As measured, LaAlO3 (perovskite) has a band gap of 5.6 eV (d-state bandgap). We ran PBEsol on cubic perovskite lanthanum aluminum oxide and found that its computed energy gap is 3.4 eV.
We ran HISS on the BiMgS2Br(100) surface (C2/m) (thickness t = 12.6 Å) and found that its computed energy gap is 2.4 eV.
When Ti4RhPd (P4/mmm) is calculated with HSE06, the computed energy gap is 0.0 eV.
When the AlAgAu2(110) surface (P4/mmm) (thickness t = 8.7 Å) is calculated with HSE06, the computed energy gap is 0.0 eV.
When SnAl2GaRhSc3Ge (Pm) is calculated with HSE06, the computed energy gap is 0.0 eV.
When WRuO5 (Pmma) is calculated with HSE03, the computed energy gap is 0.0 eV.
When a (001) film of CoNi2Al2 (about 7 Å thick (on the ordered crystal's own axes), with Ag for the outermost Ni) is calculated with HSE06, the computed energy gap is 0.0 eV.
We ran GW (G0W0@r²SCAN) on NaAlSe2 (I-42d) and found that its computed energy gap is 4.3 eV.
We ran HSE06 on the WNb4Si3(101) surface (I4/mcm) (thickness t = 11.2 Å) and found that its computed energy gap is 0.0 eV.
When the Pd3Pt3Mo(0001) surface (P6_3/m) (thickness t = 11.2 Å) is calculated with vdW-DF-cx, the computed energy gap is 0.0 eV.
We ran OFR2 on WNb2S5Se (Cm) and found that its computed energy gap is 0.0 eV.
When AlCoGe (P4/nmm) is calculated with r2SCAN, the computed energy gap is 0.0 eV.
We ran GW (G0W0@r²SCAN) on Hg3AgSbO6 (R-3c) and found that its computed energy gap is 2.1 eV.
Experiment gives bulk GaAu (B31, Pnma) a band gap of 0 eV (a metal, no gap). We ran HSEsol on the GaAu(10-10) surface (P6_3/mmc) (thickness t = 10.0 Å) and found that its computed energy gap is 0.0 eV.
We ran PBEsol on ordered Cu2Zn0.5Cd0.5GeSe4 (Amm2) and found that its computed energy gap is 0.0 eV.
When Fe2YBSi (I4mm) is calculated with HISS, the computed energy gap is 0.0 eV.
When the TaTi(100) surface (P4/nmm) (thickness t = 4.9 Å) is calculated with HSE06, the computed energy gap is 0.0 eV.
We ran HSE06 on the CoBaSi2(100) surface (Pmmn) (thickness t = 3.9 Å) and found that its computed energy gap is 0.0 eV.
We ran HSE06 on the AgYMg2(110) surface (F-43m) (thickness t = 7.4 Å) and found that its computed energy gap is 0.0 eV.
When the AlW4Se8(001) surface (F-43m) (thickness t = 5.1 Å) is calculated with HSE03, the computed energy gap is 0.0 eV.
We ran HSE12s on the NiPtFe4(110) surface (Pmmm) (thickness t = 6.2 Å) and found that its computed energy gap is 0.0 eV.
When AlNdSi2 (P-3m1) is calculated with HSE12, the computed energy gap is 0.0 eV.
When the Au3BaSi(100) surface (I4mm) (thickness t = 9.3 Å) is calculated with HSEsol+SOC, the computed energy gap is 0.0 eV.
When GaPd7As2 (I4/mmm) is calculated with HSE06, the computed energy gap is 0.0 eV.
When a (110) film of GaInYLa (ca. 8 Å thick) is calculated with HISS+SOC, the computed energy gap is 0.0 eV.
When a (110) film of InPd8 (around 12 Å thick, {100} surface in the parent cubic setting, substitutional Ni on the outermost Pd sites) is calculated with HSE06, the computed energy gap is 0.0 eV.
When Co2NiCu (I-4m2) is calculated with HSE12s, the computed energy gap is 0.0 eV.
When Pt2HfS3Se3 (Cm) is calculated with HSE06+D3, the computed energy gap is 1.4 eV.
When Ga2Co5Mn (I4/mmm) is calculated with HISS, the computed energy gap is 0.0 eV.
When a sheet of PtPdTe3Se (P3m1) (1 layer) is calculated with r²SCAN+D3(BJ), the computed energy gap is 0.0 eV.
When the Ni2PdPt2Fe2(100) surface (C2/m) (thickness t = 8.1 Å) is calculated with rMS-RPBEl, the computed energy gap is 0.0 eV.
When the Cu3Ag(11-20) surface (R-3m) (thickness t = 5.3 Å) is calculated with PBEsol, the computed energy gap is 0.0 eV.